compound  space group  system  theory  remark  result
Ge on Ti's site in amorphous Ti42Si8N50  -  mean over sites  r2SCAN meta-GGA  a learned potential made the glass  Bader charge of Ge 1.43 e; Bader volume of Ge 12.1 Å³; magnetic moment of Ge 0 μB; distance from Ge to its nearest atom 1.88 Å
amorphous phase of In-Ga-Zn-O with 1:1:2 cation stoichiometry  -  O atom (neighbours Zn at 1.95 Å (which has 4 O), In at 2.12 Å (6 O), In at 2.14 Å (5 O), In at 2.29 Å (6 O)), defect-free, quenched sample 7, 1 eV broadening, energy scale calibrated to ZnO's measured peak  LAK with a full core hole on r²SCAN geometries  such values missed their lab check; a learned potential made the glass  onset of the O K-edge absorption (where the cross-section reaches 0.25 Mb) 531.37 eV; centroid of the O K-edge absorption (over 528 to 548 eV) 538.50 eV; peak energy of the O K-edge absorption (1st of 3 peaks) 532.9 eV; peak energy of the O K-edge absorption (2nd of 3 peaks) 536.2 eV; peak energy of the O K-edge absorption (3rd of 3 peaks) 540.6 eV
amorphous In-Ga-Zn oxide (In:Ga:Zn = 1:2:1)  -  random O atom, defect-free  LAK with a full core hole on r²SCAN geometries  such values missed their lab check; a learned potential made the glass  onset of the O K-edge absorption (where the cross-section reaches 0.25 Mb, with 1 eV broadening, calibrated to ZnO's measured peak, mean over 64 sites) 532.21 eV; onset of the O K-edge absorption (where the cross-section reaches 0.25 Mb, with 1 eV broadening, calibrated to ZnO's measured peak, lowest of 64 sites) 531.00 eV; onset of the O K-edge absorption (where the cross-section reaches 0.25 Mb, with 1 eV broadening, calibrated to ZnO's measured peak, highest of 64 sites) 533.10 eV; scatter (1σ) of the onset of the O K-edge absorption (over 64 sites) 0.47 eV; onset of the O K-edge absorption (where the cross-section reaches 0.25 Mb, with 1 eV broadening, calibrated to ZnO's measured peak, mean over the 6 sites where it's bonded to 2 Ga and 1 Zn) 532.56 eV; onset of the O K-edge absorption (where the cross-section reaches 0.25 Mb, with 1 eV broadening, calibrated to ZnO's measured peak, mean over the 3 sites where it's bonded to 3 Ga) 532.79 eV
aqueous H⁺ dissociation ([Pb(C6H6O7)(H2O)5] = [Pb(C6H5O7)(H2O)2]⁻ + 3 H2O + H⁺)  -  ligand, in any protonation state: citrate  r²SCAN-D4/SMD//B3LYP-D4 with no outer waters and a literature proton hydration energy  the same calculation in ωB97M-V/SMD missed its lab check; the method's mean absolute error on like measurements is 4.0 log units  pKa at 25 °C 1.4
initially bare Rh(111), after adsorbing 12.1 I per nm²  -  reaction 1/2 I2(g) → I(surface), 0.75 nm² cell  r²SCAN+rVV10  this method missed its lab check; a rebuilt layer, which a real surface needn't reach; r2SCAN+rVV10's magnetism here may be an artefact  mean reaction energy (from zero up to this coverage) -1.25 eV; mean reaction energy (from 8.0 per nm² up to this coverage) -0.47 eV
amorphous In-Zn oxide (In:Zn = 2:1)  -  O atom (bonded to 3 In and 1 Zn; 3.24 Å from the defect) at an O vacancy (charge +2; the missing O was bonded to 3 In; nearest metals In at 1.9 Å, In at 2.2 Å, In at 2.5 Å, In at 3.0 Å and In at 3.2 Å)  LAK on r²SCAN geometries  such values missed their lab check; a learned potential made the glass  quadrupole coupling C_Q of ¹⁷O -2.07 MHz
interstitial O atom in the vicinity of the a-Al2O3/a-In3GaZn2O8 interface  -  7.3 Å into the amorphous In3GaZn2O8 from interface 2, bonded to 1 In + 1 O + 1 Zn at charge +2, bonded to 2 In + 2 Zn at charge -2  HSE06 hybrid DFT  one site in one model; the glass itself may hold the carrier; this method missed its lab check; includes rebonding  mass-weighted displacement ΔQ between the charge states (0/-2) 14.5 amu^½ Å
β-Ga2O3  C2/m, No. 12  sulfur on the oxygen site (SO), charge +3, spin 1/2, on the O site with 3 Ga at a mean 1.91 Å, about C1 symmetry, nucleus: O with 3 Ga at 1.80 to 1.95 Å, 2.96 Å from the atom with the most spin  DD-PBE0 on HSE06 geometries  this charge is never the stable one  isotropic ¹⁷O hyperfine coupling a -7.09 MHz; axial ¹⁷O hyperfine coupling b (A∥ = a + 2b) -5.94 MHz; quadrupole coupling eQVzz/h of ¹⁷O 6.55 MHz; net spin on the atom (in its Voronoi cell) 0.034 electrons
reaction Ru(hfac)2(CO)2* + O* → Ru(hfac)(CO)2* + CF3C(O)2CHC(CF3)O* on Ru(0001) precovered with 5.0 O per nm²  -  1.59 nm² cell, hfac: hexafluoroacetylacetonate  r²SCAN+rVV10//rev-vdW-DF2  the same calculation in rev-vdW-DF2 missed its lab check on clean surfaces' barriers; only an estimate, as no saddle converged  activation barrier from the separately adsorbed reactants 2.57 eV
beta-SiC  -  defect pair of aluminum on the silicon site and aluminum on the silicon site (AlSi–AlSi), in its lowest form at each charge  HSE06 hybrid DFT  not checked against measurements  change in formation energy at a hydrostatic volume change of -1.5% (charge -1, Fermi level at the valence band top) 164 meV; change in formation energy at a hydrostatic volume change of +1.5% (charge -1, Fermi level at the valence band top) -163 meV; change in formation energy at -2% biaxial strain in the (001) plane in the most favourable orientation (charge -1, Fermi level at the valence band top) 61 meV; change in formation energy at +2% biaxial strain in the (001) plane in the most favourable orientation (charge -1, Fermi level at the valence band top) -520 meV; change in formation energy at -1% strain under uniaxial stress along [110] in the most favourable orientation (charge -1, Fermi level at the valence band top) -77 meV; change in formation energy at +1% strain under uniaxial stress along [110] in the most favourable orientation (charge -1, Fermi level at the valence band top) -137 meV
PtAl2  Fm-3m, No. 225  fluorite-type structure, in shear on (111) along [11-2], other stresses relaxed  r2SCAN meta-GGA  past the first instability in r2SCAN  stiffness of the softest long-wavelength acoustic wave (at 17.5% shear strain) -2.5 GPa; stiffness of the softest long-wavelength acoustic wave (at 21% shear strain) -15.1 GPa; stiffness of the softest long-wavelength acoustic wave (at 31.5% shear strain) -13.4 GPa
wurtzite AlN  P63mc  Hf on Al's site, charge -1, spin 1, about Cs symmetry, nucleus: N with 4 Al at 1.84 to 1.91 Å, 3.53 Å from the atom with the most spin  PBEsol on HSE06 geometries  the ground state is unsure  isotropic ¹⁴N hyperfine coupling a 26.0 MHz; axial ¹⁴N hyperfine coupling b (A∥ = a + 2b) 1.34 MHz; quadrupole coupling eQVzz/h of ¹⁴N -0.17 MHz; net spin on the atom (in its Voronoi cell) 0.093 electrons
amorphous phase of Zr2Al2O7  -  reaction Zr-O + NH3 → Zr-NH2 + H-O of one molecule with one Zr-O bond, at one 2.03 Å bond picked for a low transition state and for a low product, with the attacked Zr bonded to 7 O, and the leaving O to 1 Al and 2 Zr at angles of 104° and 129° to the bond  transition-state theory on r²SCAN+rVV10  not checked against measurements; a learned potential made the glass; other bonds change too; may be several orders of magnitude too high; the search is unsure in glasses with a metal; includes the molecule's move from another atom, where it may react more easily; the attacked bond doesn't fully break; no tunnelling or back reaction  log10 of the rate constant in s⁻¹ (once the molecule is beside the bond, 25 °C) -8.9
gaseous SnCl3(NC4H8)  -  name: trichloro(pyrrolidino)tin  binary-encounter-Bethe (BEB) theory on G0W0 levels//ωB97X-D3(BJ)  not checked against measurements  electron-impact ionization rate coefficient (Maxwellian electrons, kT = 2 eV) 5e-16 m³/s; electron-impact ionization rate coefficient (Maxwellian electrons, kT = 3 eV) 4.7e-15 m³/s; electron-impact ionization rate coefficient (Maxwellian electrons, kT = 5 eV) 3.3e-14 m³/s; electron-impact ionization rate coefficient (Maxwellian electrons, kT = 10 eV) 1.8e-13 m³/s
amorphous Si3N4 slab bearing 4.3 NH2 and 4.3 NH per square nanometer of surface  -  etch step (*N)2(*NH)SiF + HF(g) + NH3(g) → (*N)(*NH)SiF2 + *NH + NH3(g) (HF breaking the Si-N back bond (to *N), with NH3 as the proton's relay), at the Si that starts bonded to F at 1.61, N at 1.70, N at 1.78 and N at 1.82 Å, whose 1.78 Å bond breaks, 1.16 nm² cell  rev-vdW-DF2//r²SCAN+rVV10  not checked against measurements; a better way to the gas may need less; its edge-sharing tetrahedra may be unusually reactive; one patch of a glass that a learned potential made; one site of one small amorphous model; other bonds change too; the surface is metastable, as it has a lower form  desorption energy of the gaseous product 0.22 eV
amorphous phase of In-Ga-Zn-O with 2:3:1 cation stoichiometry  -  In atom (neighbours O at 2.07, 2.09, 2.19, 2.20 and 2.21 Å; nearest metal Ga at 3.22 Å; 1.98 Å from the defect) at an O vacancy (charge +2; the missing O was bonded to 1 In and 2 Ga; nearest metals Ga at 2.0 Å, In at 2.0 Å, Ga at 3.0 Å, Ga at 3.1 Å and Ga at 3.5 Å)  r2SCAN meta-GGA  such values missed their lab check, which had only other elements; a learned potential made the glass  quadrupole coupling C_Q of ¹¹⁵In 181 MHz; field-gradient asymmetry η 0.73
aqueous complex formation ([Bi(NO3)(H2O)7]^2+ + NO3^- = [Bi(NO3)2(H2O)4]^+ + 3 H2O)  -  ligand, in any protonation state: nitrate  ωB97M-V/SMD//B3LYP-D4 with no outer waters  this method missed its lab check; the method's mean absolute error on like measurements is 9.3 log units  log10 of the binding constant at 25 °C 2.6; standard Gibbs energy of reaction at 25 °C -14.9 kJ/mol
YSi  Cmcm, No. 63  chlorine displaced off-center from the silicon lattice site  RPBE  not checked against measurements  formation energy relative to that of Cl's most stable site (extreme Si-rich limit, where a native defect costs no energy) 1.19 eV
a-ZrO2/a-Al2O3 stack  -  O atom (bonded to 4 Zr at 2.19 to 2.36 Å; 4.5 Å from the defect's centre; 5.4 Å into the amorphous ZrO2 from the other interface) at an O vacancy (charge +2; 5.6 Å into the amorphous ZrO2 from the interface) in a stack  r²SCAN ΔSCF on HSE06 geometries  atoms' shifts narrowly missed their lab check; one small model of the interface; includes a wider rearrangement of the stack  core-level O 1s binding-energy shift (relative to the same atom without the defect) 0.28 eV
zinc-blende ZnSe  F-43m, No. 216  gold on the zinc site (AuZn), net spin 1 μB at charge 0 and 0 μB at charge -1  HISS  such values missed their lab check  emission width at 0 K (electron capture at charge 0) 0.16 eV; emission width at 0 K (hole capture at charge -1) 0.15 eV
O vacancy in Mo(110)/m-HfO2(010)/Mo(110)  -  4.1 Å from the electrode's outer plane at interface 2, in the monoclinic HfO2, at a site bonded to 4 Hf, 9.4×10¹³ per cm²  r2SCAN meta-GGA  one site in one model; only metastable here  number of Bader electrons that the electrode gains from the defect 0.03; shortest distance across the vacancy, Hf-Hf 3.29 Å
Si  Fd-3m, No. 227  Nb_Si at a 60-degree perfect dislocation, Burgers vector 1/2⟨110⟩, line along ⟨110⟩, glide plane (111), core structure: glide set, with a 5/7 ring and its core atoms paired along the line, one defect per 15.4 Å of line  dielectric-dependent r²SCAN hybrid on r²SCAN geometries  the same calculation in r2SCAN missed its lab check  binding energy to the dislocation (positive if they attract, Fermi level at mid-gap, charge +1 at the core and 0 in the bulk) 1.68 eV
inward diffusion of C at the Al/Ru-terminated RuAl(110) surface  -  1.3 C atoms/nm², from its most stable site on the surface to that up to 2.15 Å deep  BEEF-vdW on rescaled rev-vdW-DF2 geometries  not checked against measurements  overall barrier (without zero-point energy) 1.28 eV
ligand-exchange pathway from TaBr5 + BCl3 to TaBr4Cl + BBrCl2 in the gas phase  -  -  PBE0-D3(BJ)//ωB97X-D3(BJ)  not checked against measurements  reaction enthalpy at 298 K 9.3 kJ/mol